Simulation summary

[r2SCAN with HSE06 band edges] Re3Zr on amorphous ZrO2 (remark: a learned potential made the glass; doubtful): p-type Schottky barrier = 4.00 eV
[r2SCAN with HSE06 band edges] OsTi gate electrode on amorphous alumina (remark: a learned potential made the glass; doubtful): p-type Schottky barrier = 4.49 eV